Simulation summary

Compound, System, Functional, Remark, Result
H-covered Si0.5Ge0.5(100)-(2×1) in which both atoms of every dimer carry one H each, "reaction MoOCl4 → MoCl4* + O*, A = 1.22 nm², P = 10 Pa", transition-state theory on optB88-vdW//r2SCAN+rVV10, r2SCAN+rVV10 missed its lab check on sticking probabilities; a higher saddle may lie on the way; an electron probably moves on adsorption; one random arrangement of the alloy; other bonds change too; with estimated vibrations, "Arrhenius activation energy of the reaction from the adsorbed state at 250 °C 1.03 eV; log10 of the surface reaction rate constant relative to the adsorbed state, k in s⁻¹, T = 250 °C 3.4; log10 of the forward rate per site in s⁻¹ at 250 °C, ignoring the reverse reaction 0.0"
amorphous Si3N4 with 4.3 NH2 and 4.3 NH per nm², "reaction N-H* + HfCl4 → N-HfCl3* + HCl at a full inhibitor layer of octylphosphonic acid (bound by OctPO3H2 + NH2* → PC8H18O3* + NH3; 4.3 per nm²), less one molecule per cell,, 1.16 nm² cell, gas at 10 Pa", transition-state theory on ωB97M-V//r2SCAN+rVV10, not checked against measurements; its edge-sharing tetrahedra may be unusually reactive; one patch of a glass that a learned potential made; the reference layer relaxed to a lower form; the slab has a lower form; with estimated vibrations, "log10 of the net rate per site in s⁻¹ at 150 °C, ignoring competing reactions -12.1; log10 of the net rate per site in s⁻¹ at 250 °C, ignoring competing reactions -10.1; log10 of the net rate per site in s⁻¹ at 350 °C, ignoring competing reactions -8.8"
bare Ru(0001) slab, "reaction [C6H6O3P]* + Ru(tmm)(CO)3 → [C6H6O3P]Ru(tmm)(CO)2* + CO (Ru(tmm)(CO)3 = tricarbonyl(trimethylenemethane)ruthenium) at a full inhibitor layer of phenylphosphonic acid (bound by PhPO3H2 → PC6H6O3* + ½ H2; 1.9 per nm²), A = 1.57 nm², P = 10 Pa", transition-state theory on optB88-vdW//r2SCAN+rVV10, not checked against measurements; with estimated vibrations, "E_a for desorption of the gaseous product (Arrhenius, 250 °C) 0.45 eV; log10 of the desorption rate constant of the gaseous product in s⁻¹ at 250 °C 10.2"
adsorbate-free amorphous Al2O3, "reaction Ru(tmm)(CO)3 → Ru(tmm)(CO)2* + CO (Ru(tmm)(CO)3 = tricarbonyl(trimethylenemethane)ruthenium), 1.11 nm² supercell", r2SCAN+rVV10, this method missed its lab check on barriers; one patch of a glass that a learned potential made; the adsorbed molecule has a nearly broken bond, activation barrier from the adsorbed state 1.41 eV
"H-terminated Ge(100)-(2×1), one H per surface dimer atom", "reaction Ge-H* + SiCl4 → Ge-Cl* + SiHCl3, 1.28 nm² supercell", r2SCAN+rVV10, -, d_TS(Ge–Cl) of the bond formed in the reaction 2.55 Å; d_TS(Si–H) of the bond formed in the reaction 1.56 Å; Ge–H separation at the saddle point for the bond that breaks 1.98 Å; Si–Cl separation at the saddle point for the bond that breaks 2.21 Å; minimum possible magnitude of the transition state's imaginary frequency 122 cm⁻¹; ZPE contribution to the energy of the transition state measured from the separated reactants 0.02 eV
"Cu(100) carrying one Cl per two surface atoms in fourfold hollows, c(2×2) ordered", "reaction RuO4 → RuO3(Cl)* + O* (insertion of its Ru=O into the surface's bond to Cl, with what it took from the surface in brackets, in which further bonds part too), 1.01 nm² supercell", optB88-vdW//r2SCAN+rVV10, r2SCAN+rVV10 missed its lab check on barriers; a higher saddle may lie on the way; the saddle may be that of another motion, activation barrier from the adsorbed state 1.28 eV; apparent activation energy relative to the separated reactants 0.91 eV
"unpassivated (010)-oriented NiSi (Pnma axes, with b the smallest lattice constant)", "reaction MoO2Cl2 → MoOCl2* + O* at a full inhibitor layer of aniline (bound by aniline → C6H6N* + H*; 2.7 per nm²), A = 1.13 nm², P = 10 Pa", transition-state theory on r2SCAN+rVV10, "not checked against measurements; the product can fall back, so it assumes a further step that takes 1 s; the slab has a lower form; with estimated vibrations", "log10 of the net rate per site in s⁻¹ at 250 °C, ignoring competing reactions -9.6; log10 of the net rate per site in s⁻¹ at 400 °C, ignoring competing reactions -7.5; log10 of the net rate per site in s⁻¹ at 550 °C, ignoring competing reactions -6.1"
amorphous HfO2 with 6.7×10¹⁴ OH/cm², "tricarbonyl(cycloheptatriene)molybdenum adsorbed, 1.19 nm² supercell", ωB97M-V//r2SCAN+rVV10, not checked against measurements; one patch of a glass that a learned potential made, "adsorption energy for molecular (undissociated) adsorption, negative if favorable -1.26 eV"